Formula, System, Functional, Remark, Defect-induced initial-state N 1s core-level shift for one atom 2.9 Å from the defect center [eV], Average initial-state N 1s BE shift due to the defect for 2 atoms 3.1 Å from its center [eV], Defect-induced initial-state O 1s core-level shift for one atom 3.2 Å from the defect center [eV], "Initial-state N 1s binding-energy shift caused by the defect (one atom 3.2 Å from the defect's centre, the 4th highest in value of 4 sorts there) [eV]", "Defect-induced N 1s BE shift without final-state effects (one atom 3.2 Å from the defect center, 3rd highest signed value of the 4 site types there) [eV]", "Initial-state N 1s binding-energy shift caused by the defect, mean over 2 atoms 3.2 Å from the defect's centre, the 2nd highest in value of 4 sorts there [eV]"
GaN(0001) with an overlayer of Al₂O₃, "N vacancy (charge +3; 1.5 Å into the GaN from the interface at the Ga face (0001) of GaN; nearest its centre are O at 0.2 Å, Ga at 1.8 Å and Ga at 2.0 Å) in a stack", PBEsol on HSE06 geometries, atoms' shifts narrowly missed their lab check; one small model of the interface; the glass has partly ordered; includes a wider rearrangement of the stack; atoms move off their sites, 1.15, 0.79, 1.01, 0.69, 0.80, 0.93